Simulation summary

Calculations on a Zr atom (bonded to 7 O at 2.10 to 2.27 Å; 2.8 Å from the defect's centre; 4.1 Å into the orthorhombic Hf0.5Zr0.5O2 from the interface) at interstitial H (charge +1; 3.9 Å into the orthorhombic Hf0.5Zr0.5O2 from the interface) in a stack of interface model of orthorhombic Hf$_{0.5}$Zr$_{0.5}$O$_2$(100) on a-SiO$_2$ with HSE06 ΔSCF (remark: atoms' shifts narrowly missed their lab check; one small model of the interface; the alloy is an ordered stand-in) yield a Zr 3d XPS shift relative to the mean line of pristine orthorhombic Hf$_{0.5}$Zr$_{0.5}$O$_2$ of 0.33 eV. With HSE06 ΔSCF, we obtain for a Zr atom (bonded to 1 H at 1.97 Å and 6 O at 2.04 to 2.25 Å; bonded to the added H; 2.9 Å into the amorphous ZrO2 from the interface) at interstitial H (charge -1; 2.0 Å into the amorphous ZrO2 from the interface) in a stack of ZrO$_2$ on Al$_2$O$_3$ (both amorphous) (remark: atoms' shifts narrowly missed their lab check; one small model of the interface) a change in the same atom's Zr 3d binding energy on introducing the defect of -0.29 eV. With PBEsol ΔSCF on r2SCAN geometries, we obtain for Zr on Sc's site next to a vacancy of O in cubic Sc2O3 (Ia-3) (charge +1, on the Sc site with 6 O at 2.08 to 2.16 Å, atom: Zr with 5 O at 2.06 to 2.15 Å, part of the defect) (remark: such values missed their lab check, which had only other elements) a Zr 3d core-level binding energy shift relative to substitutional Zr on the Sc site in charge state +1 of -0.87 eV. Calculations on a Zr atom (bonded to 6 O at 2.08 to 2.40 Å and 1 F at 2.15 Å; bonded to the added F; 2.8 Å into the orthorhombic Hf0.5Zr0.5O2 from the electrode's outer plane that the polarization points towards) at F on O's site (1.1 Å outside the electrode's outer plane that the polarization points towards) in a stack of orthorhombic Hf$_{0.5}$Zr$_{0.5}$O$_2$ slab between the (111) surfaces of two TiN electrodes with LAK ΔSCF on r2SCAN geometries (remark: atoms' shifts narrowly missed their lab check; one small model of the interface; includes a wider rearrangement of the stack; atoms move off their sites; the stack's own moments are left out; without the defect, a final state screened by an electron from the metal, up to 1 eV under the poorly screened one; a final state screened by an electron from the metal, up to 1 eV under the poorly screened one) yield a change in the same atom's Zr 3d binding energy on introducing the defect of -0.13 eV. Calculations on a P–vacancy defect pair (P$_\text{Si}$–V$_\text{O}$) in zircon (ZrSiO$_4$) (charge -3, atom: Zr with 7 O at 2.18 to 2.51 Å and 1 P at 2.40 Å, 2.4 Å from the defect) with PBEsol ΔSCF on r2SCAN geometries (remark: such values missed their lab check, which had only other elements; less sure, as charge may have moved towards the hole) yield a binding-energy shift of the Zr 3d photoemission peak from its position in the defect-free material of -2.56 eV. Calculations on Y on Hf's site next to Zr on Hf's site in monoclinic HfO2 (P21/c) (charge -1, atom: Zr with 7 O at 1.99 to 2.27 Å, part of the defect) with HSE06 ΔSCF on r2SCAN geometries (remark: such values missed their lab check, which had only other elements) yield a Zr 3d core-level binding energy shift relative to substitutional Zr on the Hf site in charge state 0 of -0.33 eV. Calculations on substitutional Re on the Zr site in baddeleyite (zirconia) (charge +3, atom: Zr with 7 O at 2.04 to 2.31 Å, 4.0 Å from the defect) with PBEsol ΔSCF on r2SCAN geometries (remark: such values missed their lab check, which had only other elements) yield a binding-energy shift of the Zr 3d photoemission peak from its position in the defect-free material of 0.66 eV. Calculations on an Al–F defect pair (Al$_\text{Zr}$–F$_\text{O}$) in ordered Hf$_{0.5}$Zr$_{0.5}$O$_2$ (Pc) (polar orthorhombic phase, Hf and Zr in alternate (001) planes, charge -2, on the O site with 2 Zr at 2.04 to 2.16 Å and 1 Hf at 2.13 Å, atom: Zr with 6 O at 2.07 to 2.51 Å and 1 F at 2.47 Å, 2.5 Å from the defect) with r2SCAN ΔSCF (remark: such values missed their lab check, which had only other elements) yield a binding-energy shift of the Zr 3d photoemission peak from its position in the defect-free material of -2.26 eV, an initial-state component of the zirconium 3d XPS chemical shift, referenced to the defect-free host of -1.22 eV and a final-state relaxation contribution to the Zr 3d BE shift from the perfect-lattice value of -1.04 eV. With PBEsol ΔSCF on r2SCAN geometries, we obtain for Ge on La's site next to Zr on La's site in hexagonal La2O3 (P-3m1) (charge +2, atom: Zr with 6 O at 2.10 to 2.20 Å, part of the defect) (remark: such values missed their lab check, which had only other elements) a Zr 3d core-level binding energy shift relative to substitutional Zr on the La site in charge state +1 of 0.09 eV.